DFT results

PBEsol on r²SCAN geometries gives Rh on Ni's site in amorphous Ni50Ta50 (mean over sites) (remark: not checked against measurements; a learned potential made the glass; only 2 sites gave a value; sites were chosen for an easy hop of the host's atom) a binding energy to a neighbouring Ni vacancy (positive if they attract) of 0.21 eV and a barrier to hop into a neighbouring Ni vacancy of 1.49 eV. PBEsol on r²SCAN geometries gives tungsten in place of an nickel atom in amorphous Ni₆₀Nb₄₀ (mean value over the sites sampled) (remark: not checked against measurements; a learned potential made the glass; only 1 site gave a value; sites were chosen for an easy hop of the host's atom) a binding energy to a neighbouring Ni vacancy (positive if they attract) of -0.17 eV and a barrier to hop into a neighbouring Ni vacancy of 0.06 eV.